We ran r2SCAN on intermetallic NiTaNb<sub>2</sub>W<sub>4</sub> in C2/m, monoclinic (biaxially strained by -3% in the (001) plane) and found that its density of states within about 0.2 eV of the Fermi level is 0.736 states/eV per atom, its energy relative to the unstrained cell is 37.63 meV/atom and its mean in-plane stress, positive in tension is -12.76 GPa.
When Hf4ZrFe5 in P4/mmm is calculated with MS-PBEl, the density of states within about 0.2 eV of the Fermi level is 0.226 states/eV per atom.
When In<sub>2</sub>SnF<sub>4</sub> (indium tin fluoride) in I4/mmm, tetragonal is calculated with GW (G0W0 from PBEsol), the onset of strong absorption (10 per μm) is 3.167 eV, the reflectance at 589 nm is 18.23 %, the refractive index at 589 nm is 2.490, the extinction coefficient at 589 nm is 0.000, the refractive index at 193 nm is 1.068 and the extinction coefficient at 193 nm is 1.106.
When L11 PtCu is calculated with PBEsol, the volume is 13.4 Å³ per atom.
When hcp argon in P6<sub>3</sub>/mmc, hexagonal is calculated with rVV10, the energy relative to the fcc structure is -0.01 meV/atom.
When K5AuP2 in R-3m is calculated with r2SCAN, the mean electron effective mass is 0.29 electron masses.
We ran LAK on La<sub>2</sub>Hf<sub>2</sub>O<sub>7</sub> (LHO) in C2/m, monoclinic and found that its calculated band gap is 4.41 eV. As measured, La2Hf2O7 (amorphous) has an optical gap of 5.43 eV (film, indirect, annealed at 850 C, transmittance Tauc plot).
When Zr2NiSbP in P63/mmc (+2.4% biaxial strain in the (0001) plane) is calculated with PBEsol, the density of states within about 0.2 eV of the Fermi level is 0.452 states/eV per atom, the energy relative to the unstrained cell is 9.711 meV/atom and the mean in-plane stress, positive in tension is 3.898 GPa.
We ran PBEsol on Nb<sub>2</sub>WSi<sub>3</sub>C<sub>6</sub> in P3m1, trigonal and found that its formation energy is 0.06 eV per atom.
We ran LDA (VWN) on TiVCSi in P-3m1, trigonal (-2.4% [0001] uniaxial strain) and found that its calculated band gap is 0.00 eV.
We ran rev-vdW-DF2 on Ga4N2PSb in Cm and found that its density of states within about 0.2 eV of the Fermi level is 0.222 states/eV per atom.
When intermetallic V<sub>2</sub>MoNi in P4/mmm, tetragonal (6 GPa) is calculated with HSE12s, the density of states within about 0.2 eV of the Fermi level is 0.853 states/eV per atom and the mean Fermi velocity is 3.257 10⁵ m/s.